Calculated properties

compound & symmetry & system & theory & remark & result \\
\hline
wurtzite GaN & - & substitutional potassium impurity at the gallium site (K_Ga), charge state -1, total spin 1/2, point group approx. Cs & hybrid DFT (HSE06) & - & integrated spin density summed over all Ga sites -0.02 electrons; integrated spin density summed over all K sites 0.04 electrons; integrated spin density summed over all N sites 0.98 electrons \\
3C-GaP & - & nitrogen–vacancy complex (N_P–V_P), charge state 0, total spin 1/2, approximate point group C1 & PBEsol on HSE06 geometries & this charge is never the stable one & integrated spin density summed over all Ga sites 0.61 electrons; integrated spin density summed over all N sites 0.07 electrons; integrated spin density summed over all P sites 0.32 electrons \\
beta-Ga₂O₃ & #12 & lithium–nitrogen complex (Li_Ga–N_O), q = +2, S = 1/2, Ga site (4 O neighbors, d_avg = 1.84 Å) and O site (3 Ga neighbors, d_avg = 1.87 Å), point group ~C1 & PBEsol on HSE06 geometries & - & integrated spin density summed over all Ga sites 0.04 electrons; integrated spin density summed over all Li sites 0.02 electrons; integrated spin density summed over all N sites 0.50 electrons; integrated spin density summed over all O sites 0.44 electrons \\
hafnium zirconium oxide HfZrO₄ & #7 & gallium–hydrogen complex (Ga_Hf–Hᵢ), polar orthorhombic phase, alternating Hf/Zr (001) layers, charge state -1, S = 1/2, approximately C1 symmetry & hybrid DFT (HSE06) & this charge is never the stable one & integrated spin density summed over all Ga sites 0.32 electrons; integrated spin density summed over all H sites 0.23 electrons; integrated spin density summed over all Hf sites 0.02 electrons; integrated spin density summed over all O sites 0.38 electrons; integrated spin density summed over all Zr sites 0.04 electrons \\